Simulation summary

We ran B3LYP-D4/C-PCM on the first intermediate in the aqueous cleavage of the Ge-O bond of Ge(OH)3-OSiH3 (a cluster model of SiGe's oxide) by acid hydrolysis with H3O⁺ (2 further explicit waters, etchant at 1 mol/L, associative path; at this point: adduct) and found that its distance between the central Ge and the leaving O is 1.805 Å.
We ran B3LYP-D4/C-PCM on the first transition state in the aqueous cleavage of the Ge-O bond of Ge(SiH3)3-OH (a cluster model of SiGe) by HCl (3 further explicit waters, etchant at 1 mol/L, its parts already together, associative path; at this point: Ge-Cl forms) and found that its distance between the central Ge and the leaving O is 2.006 Å, its magnitude of the imaginary vibrational frequency is 34 cm-1, its Ge···Cl distance for the bond being formed is 3.145 Å and its angle θ between the incipient bond and the bond to the leaving group (LG) is 147 °.
When the first transition state in the aqueous cleavage of the Ge-O bond of Ge(GeH3)(OH)2-OGeH3 (a cluster model of germanium's native oxide) by water (3 further explicit waters, in pure water, associative path; at this point: Ge-O forms and 2 H transfers) is calculated with B3LYP-D4/C-PCM, the distance between the central Ge and the leaving O is 1.880 Å, the magnitude of the imaginary vibrational frequency is 640 cm-1, the Ge···O distance for the bond being formed is 1.991 Å and the angle θ between the incipient bond and the bond to the leaving group (LG) is 88 °.
We ran B3LYP-D4/C-PCM on TS1 for Ge-O hydrolysis of Ge(OH)₃-OGe(OH)₃ (GeO₂ cluster model) in water (6 further explicit waters, in pure water, associative path; at this point: Ge-O forms) and found that its distance between the central Ge and the leaving O is 1.791 Å, its magnitude of the imaginary vibrational frequency is 107 cm-1, its Ge···O distance for the bond being formed is 2.415 Å and its angle θ between the incipient bond and the bond to the leaving group (LG) is 84 °.